According to HSE06 on r²SCAN geometries, an O atom (bonded to 1 In and 3 Zn; 2.82 Å from the defect) at an O vacancy holding one H (charge -1; as H on metal; the missing O was bonded to 4 Zn; nearest metals Zn at 1.8 Å, Zn at 1.9 Å, Zn at 2.4 Å, Zn at 2.6 Å and Zn at 3.2 Å) in non-crystalline In-Zn oxide of metal composition In:Zn = 1:5 (remark: such values missed their lab check; a learned potential made the glass; it may ionize in a larger cell; metals trap two of the electrons, and in HSE06 such forms are almost never as stable as charge +1) has a nuclear quadrupole coupling constant C_Q of ¹⁷O of -1.80 MHz. At the r²SCAN+rVV10 level, MoOCl4 adsorbed on a full inhibitor layer of butylphosphonic acid (bound by BuPO3H2 → PC4H10O3* + ½ H2; 5.6 per nm²), less one molecule per cell, on bare TiN(100) (1.78 nm² cell) (remark: not checked against measurements; the adsorbed precursor is ionized, so this holds only at about one per cell) shows a molecular adsorption energy (negative if bound) of -1.96 eV. At the DFT-LDA level, rutile TiO2 with 4 Sn for Ti in 8 formula units (one quasi-random cell, stress-free, space group Cm, the ideal rutile cell's axes a ≤ b, single domain at 0 K and fixed strain) (remark: the same calculation in r2SCAN+rVV10 missed its lab check; the cell is polar, so this may be a frozen ferroelectric's response; undoped rutile TiO2 comes out much too soft) shows an average static dielectric constant of 43.3, a static dielectric constant along a of 44.0, a static permittivity in the b direction of 44.0 and a static dielectric tensor component ε_cc of 41.8. At the GGA-PBEsol level, CoSi2 (Fm-3m) (fluorite-type structure, in shear on (001) along [100], other stresses relaxed) (remark: not checked against measurements; in r2SCAN an instability sets in before the peak) shows an engineering shear strain γ at the ideal shear strength of 27.1 %. According to scalar-relativistic PBE0, an isolated pair of neutral S and Hg atoms (lowest electronic state found, head-on collision, by centre-of-mass energy) (remark: not checked against measurements) has an internuclear separation at closest approach for E = 1 eV of 1.894 Å, an internuclear separation at closest approach for E = 3 eV of 1.773 Å, an internuclear separation at closest approach for E = 10 eV of 1.574 Å, an internuclear separation at closest approach for E = 30 eV of 1.345 Å, an internuclear separation at closest approach for E = 100 eV of 1.074 Å and an internuclear separation at closest approach for E = 300 eV of 0.842 Å. According to r²SCAN, interstitial H next to interstitial O in β-Si3N4 (P63/m) (net spin 0 μB at charge +1 and 1 μB at charge 0) (remark: one charge is never the lowest (negative U); such values missed their lab check) has an effective mode energy in charge state +1, one-dimensional +1/0 configuration coordinate of 88 meV, a Franck–Condon energy E_FC in final charge state 0, from the ground-state geometry of initial charge state +1 of 3.86 eV, a HR factor, q = 0, starting at the q = +1 geometry of 61 and an effective mode energy in charge state 0, one-dimensional +1/0 configuration coordinate of 61 meV. According to HSE, Mn_Si in zincblende Si0.5Ge0.5 (ordered alloy, total magnetic moment 4 μB for q = -1 and 5 μB for q = -2) (remark: the carrier changes its orbital on the way; from an extrapolated curve; such barriers missed their lab check, and real ones can be far lower) has a classical hole capture barrier at charge -2 from the configuration coordinate diagram of 1.05 eV. At the transition-state theory on optB88-vdW//r²SCAN+rVV10 level, the reaction O-[C6H15Si]* + MoO2Cl2 → O-MoOCl2(O[C6H15Si])* at a full inhibitor layer of butyl(dimethylamino)dimethylsilane (bound by SiMe2(nBu)(NMe2) + H* → SiC6H15* + C2H7N; 2.1 per nm²) on amorphous SiO2 with 4.1 OH per nm² (1.45 nm² cell, gas at 10 Pa) (remark: not checked against measurements; one patch of a glass that a learned potential made; the slab has a lower form; with estimated vibrations) shows a log10 of the forward rate constant from the adsorbed state (s⁻¹) at 400 °C of -1.8. According to r²SCAN-D4//ωB97X-D3(BJ), gaseous GaI (name: gallium monoiodide) (remark: not checked against measurements; probably a little low, as the bonds to iodine come out too short) has a vertical electron affinity of 0.46 eV and a vertical detachment energy (VDE) of the anion of 0.67 eV. At the r²SCAN on r²SCAN+rVV10 geometries level, Ge(111) with a full monolayer of Cl, one bound to each top Ge atom shows an out-of-plane ε_∞ in the middle of a thin slab of 13.6. According to HSE, tetragonal pentamolybdenum trisilicide (No. 140) (remark: not checked against measurements) has a Sharvin conductance per unit area through the (001) plane of 0.390 ×10¹⁵ S/m², a Sharvin conductance per unit area through the (100) plane of 0.462 ×10¹⁵ S/m², a Sharvin conductance per unit area through the (110) plane of 0.429 ×10¹⁵ S/m², a Sharvin conductance per unit area through the (101) plane of 0.412 ×10¹⁵ S/m², a Sharvin conductance per unit area through the (111) plane of 0.419 ×10¹⁵ S/m² and an orientation-averaged ballistic conductance per unit area of 0.435 ×10¹⁵ S/m². According to HSE, substitutional C on an O site with added F near the amorphous Al2O3/amorphous InGaZnO4 interface (6.3 Å deep in a-InGaZnO4, measured from interface 2) (remark: one site in one model; includes a wider rearrangement of the stack; an unsure charge correction; not checked against measurements) has a binding energy (positive if bound) relative to interstitial F 6.3 Å into the amorphous InGaZnO4, Fermi level at the VBM of amorphous InGaZnO4 of 1.63 eV, a binding energy (positive if bound) relative to interstitial F 6.3 Å into the amorphous InGaZnO4, Fermi level at mid-gap of amorphous InGaZnO4 of 2.94 eV and an E_bind (> 0 if bound) relative to interstitial F 6.3 Å into amorphous InGaZnO4, E_F at CBM (a-InGaZnO4) of 2.94 eV. According to HSE, Os_i in Si (silicon) (charge 0, spin 1, about Td symmetry, nucleus: Si with 4 Si at 2.32 to 2.35 Å, 4.78 Å from the atom with the most spin, mean of 4 alike) has an integrated spin magnetization in the atom's Voronoi volume of 0.003 electrons, a net s-electron spin within the atom's projector augmented-wave sphere of -0.001 electrons, a PAW-sphere p spin population of the atom of -0.005 electrons and a d contribution to the site's PAW-sphere spin magnetisation of 0.003 electrons. At the LAK on r²SCAN geometries level, an In atom (bonded to 5 O; 3.59 Å from the defect) at an O vacancy holding one H (charge +1; as H on metal; the missing O was bonded to 2 In and 1 Zn; nearest metals In at 1.7 Å, In at 2.4 Å, Ga at 3.1 Å, Zn at 3.3 Å and In at 3.6 Å) in InGaZnO4 in a low-density amorphous state at 4.75 g/cm³ (remark: such values missed their lab check, which had only other elements; a learned potential made the glass) shows a ¹¹⁵In quadrupolar coupling constant C_Q of 342 MHz. At the TASK on r²SCAN+rVV10 geometries level, a shorted capacitor of tetragonal (P4mm) BaTiO3 (001) between Rh-ended RhAl(001) electrodes (17 cation planes thick, ending in BaO, CsCl-type RhAl strained to fit the film, abrupt single-domain model) (remark: the same calculation in r2SCAN+rVV10 missed its lab check; the electrode is strained by up to 5.7%; includes any change in the interface's bonding) shows a change in electron Schottky barrier height on polarization reversal (P away from minus toward the electrode) of 0.06 eV. At the r²SCAN level, an O atom (bonded to 2 In and 2 Zn at 1.90 to 2.24 Å) in amorphous In-Zn oxide (In:Zn = 1:1) (defect-free, quenched sample 3) (remark: such values missed their lab check; a learned potential made the glass) shows a nuclear quadrupole coupling constant C_Q of ¹⁷O of -1.60 MHz and an EFG tensor asymmetry of 0.57.